Q: What does HSE06 (relaxed in HSE06) give for V_O in amorphous In-Zn-O (In:Zn = 1:3 at. ratio) (S1 (153-atom structural model)) (remark: a learned potential made the glass; not checked against measurements; corrected for the glass's own relaxation)?
A: The long-range migration barrier from the lowest-energy site, charge state +2 is 1.50 eV.

Task: estimate the HISS result for H_i in a-In-Ti-O (In:Ti = 5:1) (average of all samples) (remark: a learned potential made the glass; the activation energy is too high, to judge by measurements on In-Ga-Zn oxides).
Answer: long-range migration barrier from the lowest-energy site, charge state +1 1.46 eV

Q: What does DD-PBE0 give for oxygen vacancy in amorphous indium–gallium–zinc oxide (In:Ga:Zn atomic ratio 3:2:1) (S6 (174-atom structural model)) (remark: a learned potential made the glass; not checked against measurements; corrected for the glass's own relaxation)?
A: The long-range migration barrier from the lowest-energy site, charge state +2 is 1.81 eV.

Q: What does HSE06 hybrid DFT give for H_i in a-In-Si-O (In:Si = 5:1) (S6 (155-atom structural model)) (remark: a learned potential made the glass; the activation energy is too high, to judge by measurements on In-Ga-Zn oxides)?
A: The long-range migration barrier from the lowest-energy site, charge state +1 is 1.69 eV.

Task: estimate the HISS result for H_i in a-In-Ge-O (In:Ge = 5:1) (S2 (155-atom structural model)) (remark: a learned potential made the glass; the activation energy is too high, to judge by measurements on In-Ga-Zn oxides; corrected for the glass's own relaxation).
Answer: long-range migration barrier from the lowest-energy site, charge state +1 1.54 eV